According to MS-PBEl, Ga₁₄Se₇BiTe₁₃ (space group P1) (remark: doubtful) has a largest spin moment on one atom of 0.037 μB.